{"formula": "cubic In2NaSr", "sg": "Fm-3m", "xc": "r2SCAN+SOC", "remark": "doubtful: it includes the strain energy of another functional's geometry", "heat of formation [eV/atom]": -0.33}
{"formula": "orthorhombic ordered ZrMo0.5W0.5Ge2Si2", "sg": "Pmm2", "case": "m/n superlattice, m = 1, n = 1", "xc": "r2SCAN+SOC", "remark": "doubtful: it includes the strain energy of another functional's geometry", "heat of formation [eV/atom]": -0.18}
{"formula": "rhombohedral CaClNSr", "sg": "R3m", "xc": "PBE", "heat of formation [eV/atom]": -1.49}
{"formula": "hexagonal ordered W0.5Mo0.5Se2", "sg": "P-6m2", "xc": "PBE+D3(BJ)", "heat of formation [eV/atom]": -0.62}
{"formula": "monoclinic ordered Hf0.5Ti0.5N", "sg": "C2/m", "xc": "LDA", "remark": "doubtful: it includes the strain energy of another functional's geometry", "heat of formation [eV/atom]": -2.14}
{"formula": "monoclinic NiPdSe2Te2", "sg": "P2", "case": "m/n superlattice, m = 2, n = 2", "xc": "LDA", "remark": "doubtful: it includes the strain energy of another functional's geometry", "heat of formation [eV/atom]": -0.31}
{"formula": "tetragonal ordered Zn0.5Cd0.5O", "sg": "P-4m2", "xc": "PBE", "remark": "doubtful: it includes the strain energy of another functional's geometry", "heat of formation [eV/atom]": -1.17}
{"formula": "rhombohedral ordered AgTa0.5Nb0.5O3", "sg": "R-3", "case": "m/n superlattice, m = 1, n = 1", "xc": "AM05", "remark": "doubtful: it includes the strain energy of another functional's geometry", "heat of formation [eV/atom]": -1.94}